## V(111)/InSe(0001) [P-6m2] interface
r2SCAN+rVV10 results
minimum distance across the interface d_min: 2.44 Å
interfacial dipole: -1.56 eV

## PtTe(0001)/ZrSiO4(100) interface
r2SCAN+rVV10 results
minimum distance across the interface d_min: 3.15 Å
interfacial dipole: -0.11 eV

## Hf2S(10-10) on AlP(111)A
r2SCAN+rVV10 with HSE06 band edges results
remark: this method failed a lab check: a barrier's change between two metals on one substrate
n-type barrier height: 0.48 eV
p-type barrier height: 1.79 eV

## YSe on 6H-SiC(000-1)
DFT-r2SCAN results
interface energy E_int: 1.65 J m-2

## Sr-terminated SrHfO3(101) covered by Ir(111)
r2SCAN+rVV10 results
remark: this method failed a lab check: a work of adhesion's change between two substrates
ideal work of separation: 1.02 J m-2
work of adhesion W_ad (at most 2γ_metal): 1.02 J m-2
angle of contact: 130 degrees

## Cmcm ScGe2(010) on Pna21 MgGeN2(010)
r2SCAN+rVV10 results
remark: this method failed a lab check: work of separation
ideal work of separation: 2.74 J m-2

## R-3c Ga2O3(0001) on P42/nmc HfO2(001)
r2SCAN+rVV10 results
ideal work of separation: 1.28 J m-2
minimum distance across the interface d_min: 1.90 Å
interfacial dipole: -0.25 eV

## a-Ga0.7Al0.3O1.5/4H-SiC
r2SCAN with hybrid band edges results
remark: a learned potential made the glass
valence band offset (barrier for holes): 2.746 eV

## P-3m1 Ge2Sb2Te5(0001) on P42/nmc ZrO2(101)
r2SCAN+rVV10 results
ideal work of separation: 0.33 J m-2
minimum distance across the interface d_min: 3.21 Å
interfacial dipole: -0.12 eV

## PdSi–AlN(10-10) interface
DFT-r2SCAN results
interface energy E_int: 1.91 J m-2

## Al0.5625Ga0.4375Sb/Al0.75Ga0.25Sb on InAs(110)
HSE06 + SOC results
CBM of Al0.75Ga0.25Sb relative to Al0.5625Ga0.4375Sb: 0.044 eV
VBM of Al0.5625Ga0.4375Sb relative to Al0.75Ga0.25Sb: 0.080 eV
calculated E_g(Al0.5625Ga0.4375Sb): 1.162 eV
calculated E_g(Al0.75Ga0.25Sb): 1.286 eV

## junction between SrZrO3 and YInO3, pseudomorphic on SrZrO3(001)
a dielectric-dependent hybrid + SOC results
remark: this method failed a lab check: barrier for electrons
CBM of YInO3 relative to SrZrO3: -0.595 eV